Computed values

formula; space group; case; functional; remark; result; expt.
Zn2Ge2AsP3; C2; -; AMSET without the carriers' screening of phonons (r2SCAN's bands fitted to HSE06's, with spin-orbit coupling); -; "Fröhlich scattering fraction for electrons in the impurity-free crystal at 300 K 88 %; AMSET peak σS² along the most favourable axis divided by σS² along the least favourable axis at equal n-type doping and 300 K 1.2; (S²σ)_max along the best-performing axis (n-type, T = 300 K, AMSET) 57.2 μW/(cm K²); n-type electrical conductivity from AMSET at a carrier density of 10¹⁹ cm⁻³ and T = 300 K 323 S/cm; electron mobility at n = 10¹⁹ cm⁻³ and 300 K (AMSET) 202 cm²/(V s)"; -
Mg2MnAsO6; P1; -; r2SCAN+U; -; formation energy from the elements -2.24 eV/atom; -
Ti8Al; Cmcm; -; DFT (r2SCAN); -; incompressibility 119 GPa; -
Sc2SbTe; R-3m; -; DFT (r2SCAN); -; "intermediate-to-maximum principal plasma frequency ratio 1; planar-surface αs 60 %; visible light transmittance of a film 10 nm thick 42 %; plasmonic FOM (−Re ε/Im ε) at 633 nm 0.00; R(633 nm) 33 %; ΔR between polarizations at 633 nm 0 points"; -
ordered In0.5GaAl0.5O3; C2/c; -; HSEsol; -; formation energy from the elements -2.23 eV/atom; -
Mg2WO5; Cmcm; -; hybrid DFT (HSE06); -; "computed smallest direct gap 4.37 eV; computed electronic band gap Eg with SOC included 3.98 eV; ρ 5.42 g cm⁻³; energy relative to competing phases 55 meV per atom"; Mg2WO5 (monoclinic): density = 5.6 g/cm³
Ti5O2(100); C2/c; -; DFT (r2SCAN); -; workfunction 3.15 eV; -
PbTi2O5; C2; -; DFT (r2SCAN); -; "ρ 6.43 g cm⁻³; energy relative to competing phases 14 meV per atom; atomization energy per atom 6.13 eV/atom"; -
stannite Cu2CdSiTe4; I-42m; -; r2SCAN with spin-orbit coupling; -; "coefficient of the k-linear term in the conduction-band-edge spin splitting calculated with r2SCAN 0.15 eV Å; Rashba contribution to the spin texture at the conduction band edge (r2SCAN) 0.00 %; fraction of the CBM spin texture along a single axis (r2SCAN) 50 %; overall uniaxial spin fraction at the conduction band minimum in r²SCAN 50 %; r2SCAN VBM valley splitting 0.000 meV"; -
chalcopyrite-type ZnSiP2; -; -; r2SCAN+rVV10; -; "G 60 GPa; modulus of elasticity in tension 149 GPa"; -
Ga27As25N2; P1; -; DFT (r2SCAN); -; static k value 14.7; -
Sc4Ga4O11; P1; -; DFT (r2SCAN); -; "ρ 5.25 g cm⁻³; energy relative to competing phases 174 meV per atom; atomization energy per atom 5.87 eV/atom"; -
Rh2TeO6; P42/mnm; -; r2SCAN+U; -; atomic volume 10.9 A^3/atom; -
K2GeAs2; Ibam; (130) surface; r2SCAN+rVV10; -; γ_surf 0.34 J/m2; -
Zr3P; P42/n; -; DFT (r2SCAN); -; formation energy from the elements -0.94 eV/atom; -
ScInO3; R-3; -; G0W0 from r2SCAN, with spin-orbit coupling where it matters, at 300 K; -; p-type DOS effective mass md* at the G₀W₀ level 10.27 mₑ; -
LiAlTe2; I-42d; -; strained cells' stresses (r2SCAN+rVV10); -; AMSET input longitudinal modulus 51 GPa; -
CaIrIn4; Pmma; -; DFT (r2SCAN); -; magnetization M 0.00 μB per atom; -
weberite-type Ca2Sb2O7; -; -; DFT (r2SCAN); -; "ρ 5.16 g cm⁻³; energy relative to competing phases -79 meV per atom; atomization energy per atom 4.98 eV/atom"; -
GdScO3; P63cm; -; DFT (r2SCAN); the magnetic order is undecided; magnetization M 0.47 μB per atom; -
YMoB4; Pbam; -; DD-r2SCANH with spin-orbit coupling; -; computed bandgap energy 0.41 eV; band gap = 0.28 eV (resistivity vs temperature)
CuZn2GaTe4; I-42m; -; HSEsol; -; "computed smallest direct gap 1.74 eV; computed electronic band gap Eg with SOC included 1.47 eV; ρ 5.89 g cm⁻³; energy relative to competing phases 3 meV per atom"; -
Mg2CdO3; P-3m1; -; DFT (r2SCAN); -; largest eigenvalue of κ_lat (r2SCAN, phonon BTE, T = 300 K) 11.63 W/mK; -
La4GeTe3; Cmmm; -; DFT-PBEsol; -; computed bandgap energy 0.00 eV; -